Calculated properties

Q: What does r2SCAN give for an O atom (bonded to 1 In, 1 Ga and 1 Zn; 2.77 Å from the defect) at interstitial H (charge -1; as a hydroxyl; nearest metals Ga at 2.4 Å, In at 2.6 Å, In at 2.7 Å, Ga at 2.7 Å and Ga at 2.9 Å) in InGaZnO4 in a low-density amorphous state at 5.53 g/cm³ (remark: not checked against measurements; a learned potential made the glass; metals trap two of the electrons, and in HSE06 such forms are almost never as stable as charge +1; without the cell's charged background, about 0.2 eV higher per unit of positive charge; with the core hole its sign may differ)?
A: The initial-state ΔBE(O 1s) vs. the O mean in the defect-free film is -0.12 eV and the initial-state ΔBE(O 1s) vs. the same atom without the defect is -0.18 eV.